formula; system; functional; remark; reaction energy from total electronic energies [eV]; ΔG_rxn (200 °C, each gas at 1 bar) [eV]; ΔG_rxn (300 °C, each gas at 1 bar) [eV]; ΔG_rxn (400 °C, each gas at 1 bar) [eV]
the reaction Ni(iPr-amd)2(g) + 2 SiH3CH3(g) → NiSi2(s) + 2 CH3CH(CH3)NC(CH3)NC(CH3)CH3(g) + 3 H2(g) + 2 CH4(g); iPr-amd: N,N'-diisopropylacetamidinate; rev-vdW-DF2; this method missed its lab check, putting depositions too far uphill; -1.13; -4.00; -4.53; -5.06
net reaction Rh(CH2CHCH2)3(g) + 9O2(g) = Rh(s) + 9CO2(g) + (15/2)H2(g); -; optB88-vdW//rev-vdW-DF2; this method missed its lab check, putting depositions too far uphill; -36.45; -40.92; -41.64; -42.37
the reaction Co(iPr-amd)2(g) + AlH(CH3)2(g) → CoAl(s) + 2 CH3CN(g) + 5 C2H4(g) + 2 HCN(g) + 5/2 H2(g) + 2 CH4(g); iPr-amd: N,N'-diisopropylacetamidinate; RPBE//rev-vdW-DF2; this method missed its lab check, putting depositions too far uphill; 4.13; -5.21; -6.90; -8.58
reaction Ru(CH2CHCHCH2)(PhEt)(g) + 12 O2(g) → Ru(s) + 12 CO2(g) + 8 H2(g); PhEt: ethylbenzene; rev-vdW-DF2; this method missed its lab check, putting depositions too far uphill; -47.49; -52.32; -53.09; -53.90
the reaction MoOCl4(g) + 2 H2O(g) → Mo(s) + 3/2 O2(g) + 4 HCl(g); -; r²SCAN+rVV10//rev-vdW-DF2; this method missed its lab check, putting depositions too far uphill; 8.14; 6.19; 5.86; 5.53
formation of solid PtSi from gaseous Pt(PF3)4 and SiH4 with release of 4 PF3(g) and 2 H2(g); -; optB88-vdW//rev-vdW-DF2; this method missed its lab check, putting depositions too far uphill; 0.26; -2.81; -3.38; -3.94
the reaction 12/7 Ni2Si(s) + Ni(EtCp)2(g) → 1/7 Ni31Si12(s) + 19/2 C(s) + 9/2 CH4(g); -; r²SCAN+rVV10//rev-vdW-DF2; this method missed its lab check, putting depositions too far uphill; -5.75; -7.82; -8.19; -8.55
the reaction TaCl5(g) + 9/2 SiH3CH3(g) → TaSi2(s) + 5/2 SiCl2(g) + 27/4 H2(g) + 9/2 CH3(g); -; r²SCAN+rVV10//rev-vdW-DF2; this method missed its lab check, putting depositions too far uphill; 11.96; 6.01; 4.95; 3.87
reaction 1/2 [IrCl3]2(g) + 3 HCOOH(g) → Ir(s) + 3 CO2(g) + 3/2 H2(g) + 3 HCl(g); -; rev-vdW-DF2; this method missed its lab check, putting depositions too far uphill; -1.86; -4.69; -5.16; -5.64
reaction NiCp2(g) + 1/2 Si2H6(g) → NiSi(s) + 2 CpH(g) + 1/2 H2(g); -; optB88-vdW//rev-vdW-DF2; this method missed its lab check, putting depositions too far uphill; -2.02; -2.49; -2.61; -2.72
gas-to-solid reaction forming one IrAl(s) from IrF6(g) and 4 Al(CH3)3(g), with 3 Al(CH3)F2(g) and 9 CH3(g) as by-products; -; r²SCAN+rVV10//rev-vdW-DF2; this method missed its lab check, putting depositions too far uphill; -1.62; -7.04; -8.01; -8.96
formation of solid TiSi2 from gaseous Ti(C6H6)2 and Si2H6 with release of 2 C6H6(g) and 3 H2(g); -; rev-vdW-DF2; this method missed its lab check, putting depositions too far uphill; -2.07; -3.70; -4.02; -4.34
reaction ScCp3(g) + 6 Al(CH3)3(g) → Al3Sc(s) + 3 AlCp(g) + 18 CH3(g); -; optB88-vdW//rev-vdW-DF2; this method missed its lab check, putting depositions too far uphill; 35.80; 25.19; 23.32; 21.48
reaction 2/3 AlH3(N(CH3)3)(g) + 1/2 [NiCl2]2(g) → Ni(s) + 2/3 AlCl3(g) + 2/3 N(CH3)3(g) + H2(g); -; r²SCAN+rVV10//rev-vdW-DF2; this method missed its lab check, putting depositions too far uphill; -2.58; -3.14; -3.25; -3.35
reaction Ti(N(CH3)2)4(g) + 3/2 [AlCl3]2(g) + 5/2 H2(g) → Al3Ti(s) + 4 CH3NCH2(g) + 9 HCl(g); -; r²SCAN+rVV10//rev-vdW-DF2; this method missed its lab check, putting depositions too far uphill; 17.04; 10.85; 9.71; 8.56
reaction Ir(EtCp)(CO)2(g) → Ir(s) + 23/4 C(s) + CO2(g) + 9/4 CH4(g); -; rev-vdW-DF2; this method missed its lab check, putting depositions too far uphill; -3.76; -4.97; -5.19; -5.40
net ALD reaction WCl5(g) + 13/2 SiHCl3(g) → WSi2(s) + 13/2 HCl(g) + 9/2 SiCl4(g); -; rev-vdW-DF2; this method missed its lab check, putting depositions too far uphill; 0.87; -0.85; -1.18; -1.52
reaction 3 Ir(C2H4)2Cp(g) + SiHCl3(g) + 5/2 H2(g) → Ir3Si(s) + 3 CpH(g) + 6 C2H4(g) + 3 HCl(g); -; r²SCAN+rVV10//rev-vdW-DF2; this method missed its lab check, putting depositions too far uphill; 0.95; -3.50; -4.40; -5.27
reaction CH3CH2OH(g) → 1/2 CO2(g) + 3/2 CH4(g); -; r²SCAN+rVV10//rev-vdW-DF2; not checked against measurements; -0.68; -1.36; -1.48; -1.60
reaction 1.321 MoSi2(s) + MoCl5(g) → 0.4643 Mo5Si3(s) + 5/4 SiCl4(g); -; r²SCAN+rVV10//rev-vdW-DF2; this method missed its lab check, putting depositions too far uphill; -2.73; -2.80; -2.82; -2.83
reaction Mo((CH3)3CN)2(N(CH3)2)2(g) + 4 SiH2I2(g) → MoSi2(s) + 2 CH3C(CH2)CH3(g) + 2 SiI4(g) + 2 CH3NCH2(g) + 6 H2(g) + N2(g); -; RPBE//rev-vdW-DF2; this method missed its lab check, putting depositions too far uphill; 1.48; -4.18; -5.18; -6.19
reaction 2 Ir(s) + B2H6(g) → 2 IrB(s) + 3 H2(g); -; optB88-vdW//rev-vdW-DF2; not checked against measurements; -0.77; -2.14; -2.35; -2.57
reaction Ru(acac)3(g) + 6 Al(C2H5)3(g) → RuAl6(s) + 3 CH3CHCHC(CH3)O(g) + 27/2 C2H4(g) + 9/2 C2H6(g) + 3 H2O(g); acac: acetylacetonate; optB88-vdW//rev-vdW-DF2; this method missed its lab check, putting depositions too far uphill; 6.45; -5.55; -7.86; -10.12
reaction of gaseous NbF5 with 13/2 SiH3Cl(g) to give solid NbSi2, 5/4 SiF4(g), 13/4 SiH2Cl2(g) and 13/2 H2(g); -; optB88-vdW//rev-vdW-DF2; this method missed its lab check, putting depositions too far uphill; -3.46; -4.98; -5.26; -5.56
reaction 2 NiCp2(g) + SiH4(g) → Ni2Si(s) + 4 CpH(g); -; optB88-vdW//rev-vdW-DF2; this method missed its lab check, putting depositions too far uphill; -3.43; -3.93; -4.08; -4.22
reaction CH3CH2I(g) → C(s) + CH4(g) + HI(g); -; optB88-vdW//rev-vdW-DF2; not checked against measurements; -0.24; -0.92; -1.03; -1.14
reaction Co(Me-amd)2(g) + 2/3 Si3H8(g) → CoSi2(s) + HMe-amd(g) + CH3NCNCH3(g) + 1/2 C2H4(g) + 8/3 H2(g); HMe-amd: N,N'-dimethylacetamidine, Me-amd: N,N'-dimethylacetamidinate; rev-vdW-DF2; this method missed its lab check, putting depositions too far uphill; -1.50; -3.55; -3.94; -4.33
reaction 2 Rh(acac)(CO)2(g) + 9 AlH(CH3)2(g) → Rh2Al9(s) + 2 CH3CCC(CH3)O(g) + 8 C2H2(g) + 6 CO(g) + 49/2 H2(g); acac: acetylacetonate; optB88-vdW//rev-vdW-DF2; this method missed its lab check, putting depositions too far uphill; 26.95; 6.67; 3.27; -0.15